Simulation summary

formula & case & functional & remark & result \\
\hline
Au at the Mo/TiN coincidence phase boundary, (110) plane of Mo against the N-terminated (111) plane of TiN & area per solute 0.98 nm², supercell with 14:13 surface cells, rotation angle 0.8°, in-plane strains in TiN of 0.2% and -2.7% & r²SCAN & not checked against measurements; an idealized interface, with no sites tried inside the TiN; the fracture surfaces are metastable & E$_{seg}$,FS (solute, bulk Mo substitutional site to Mo fracture surface, negative if bound) -2.46 eV \\
Ti segregant at the coincidence interface between Mo(110) and β-Si$_{3}$N$_{4}$(0001) & area per solute 1.05 nm², supercell with 15:2 surface cells, rotation angle 19.5°, in-plane strains in Si$_{3}$N$_{4}$ of 3.6% and 1.5% & r²SCAN & not checked against measurements; an idealized interface, with no sites tried inside the Si3N4; the fracture surfaces are metastable; the parted face has a broken bond, near which the guest sits; includes a transfer of charge that parted faces wouldn't have & free-surface segregation energy of a substitutional solute in bulk molybdenum, segregated to the Si$_{3}$N$_{4}$ fracture surface (negative if bound) -2.66 eV \\